DFT results

We ran DFT-PBE on InGa2Al2As5 (Cm) and found that its avg. distance from As to its 4 NNs is 2.527 Å. When ordered W0.5Mo0.5SSe (Pm, No. 6) is calculated with GFN1-xTB (tight binding), the polycrystalline shear modulus in the Voigt-Reuss-Hill approximation is 32.05 GPa and the Young's modulus E in the Hill approximation is 80.28 GPa.